Computed values

With Stillinger-Weber (force field), we obtain for Cd2Zn2SSe3 (R3m) an elastic constant C44 of 28.93 GPa, a Hill-averaged Poisson ratio of 0.284, a polycrystalline longitudinal elastic wave velocity vl of 4.503 km s⁻¹, a transverse elastic wave velocity in the polycrystal of 2.475 km s⁻¹ and a θD from elastic constants of 283.4 K.
Calculations on trigonal IrRh5Ni3 (P31m) with PET-OMat-S (machine-learned potential) yield an elastic constant C44 of 112.7 GPa, a Hill-averaged Poisson ratio of 0.270, a polycrystalline longitudinal elastic wave velocity vl of 5.697 km s⁻¹, a transverse elastic wave velocity in the polycrystal of 3.197 km s⁻¹ and a θD from elastic constants of 448.5 K.
Calculations on hexagonal RbPdH3 (P63/mmc) with MACE-MPA-0 (machine-learned potential) yield an elastic constant C44 of 4.92 GPa and a Hill-averaged Poisson ratio of 0.293.
With MACE-MPA-0 (machine-learned potential), we obtain for rhombohedral WTi2TaC4 (R3m) an elastic constant C44 of 221.9 GPa, a Hill-averaged Poisson ratio of 0.251, a polycrystalline longitudinal elastic wave velocity vl of 7.555 km s⁻¹, a transverse elastic wave velocity in the polycrystal of 4.358 km s⁻¹ and a θD from elastic constants of 658.3 K.
With PET-OMat-S (machine-learned potential), we obtain for rhombohedral Zn2Cu3Ge (R-3m) an elastic constant C44 of 40.63 GPa, a Hill-averaged Poisson ratio of 0.333, a polycrystalline longitudinal elastic wave velocity vl of 4.495 km s⁻¹, a transverse elastic wave velocity in the polycrystal of 2.250 km s⁻¹ and a θD from elastic constants of 312.7 K.
With HISS, we obtain for cubic MgZrCuZn (F-43m) an elastic constant C44 of 75.55 GPa, a Hill-averaged Poisson ratio of 0.253, a polycrystalline longitudinal elastic wave velocity vl of 5.348 km s⁻¹, a transverse elastic wave velocity in the polycrystal of 3.074 km s⁻¹ and a θD from elastic constants of 396.5 K.
Calculations on hexagonal Rh2B3 (P63/mmc) with PET-OMat-S (machine-learned potential) yield an elastic constant C44 of 110.7 GPa, a Hill-averaged Poisson ratio of 0.361, a polycrystalline longitudinal elastic wave velocity vl of 6.614 km s⁻¹, a transverse elastic wave velocity in the polycrystal of 3.085 km s⁻¹ and a θD from elastic constants of 484.4 K.
With PET-OMAD-S (machine-learned potential), we obtain for rhombohedral ordered Mg0.2Hg0.8Se0.2Te0.8 (R3m) an elastic constant C44 of 9.98 GPa, a Hill-averaged Poisson ratio of 0.374, a polycrystalline longitudinal elastic wave velocity vl of 2.807 km s⁻¹, a transverse elastic wave velocity in the polycrystal of 1.260 km s⁻¹ and a θD from elastic constants of 131.8 K.